Simulation summary

When a vacancy–magnesium defect pair (VN–MgB) in hexagonal boron nitride (at the measured lattice, charge +1, spin 1/2, about Cs symmetry, nucleus: B with 3 N at 1.44 to 1.45 Å, 3.78 Å from the atom with the most spin, mean of 2 alike) is calculated with HSE06, the quadrupole coupling eQVzz/h of ¹¹B is 3.72 MHz, the field-gradient asymmetry η is 0.02, the net spin on the atom (in its Voronoi cell) is 0.004 electrons, the net s spin on the atom (in its PAW sphere) is 0.001 electrons and the net p spin on the atom (in its PAW sphere) is 0.003 electrons.